Simulation summary

PBEsol gives a tungsten substitutional on vanadium in rutile vanadium dioxide (P4₂/mnm, no. 136) ((001)-oriented, in-plane biaxial strain of +1.6%, 1 of 8 sites doped) an a-axis length of 4.612 Å, a lattice parameter c of 2.830 Å, a mean dopant-site bond length (CN = 6) of 1.934 Å and a relative change in volume per atom of 1.936 %.
PBEsol predicts that the (111) face of β-tungsten (8.4 Å thick layer) has a surface energy per unit area of 3.89 J m⁻². Measurements on W (Im-3m) find a mean surface energy of 2.9 J/m².
PBE predicts that Cu2InGaO4 (P-3m1) has an a-axis length of 3.186 Å and a lattice parameter c of 11.64 Å.
PET-OMAD-S (machine-learned potential) predicts that ordered W₀.₅Mo₀.₅ (Pmm2, no. 25) has a cell volume per atom of 15.5 Å3/atom.
PBE gives AgTe₂Se (I4/mmm, no. 139) (remark: doubtful: it includes the strain energy of another functional's geometry) an E_form of 0.00 eV atom⁻¹.
PBE gives the (100) face of MoReNi₄ (C2/m, no. 12) (11.5 Å thick layer) a mean nearest-neighbour (NN) spacing of 2.522 Å, a height difference between the highest and lowest nuclei in the film of 10.04 Å and a shortest interatomic distance d_min of 2.498 Å.
PBE gives the (11-20) face of MnCdPI (P3m1, no. 156) (3.9 Å thick layer) a magnetization M of 1.25 μ_B/atom.
PBE+D3(BJ) gives trigonal tellurium (P3₁21, no. 152) an a-axis length of 4.361 Å and a lattice parameter c of 5.924 Å. In the lab, it shows a = 4.457, c = 5.927 Å (A8 (Se type), hexagonal, 298 K).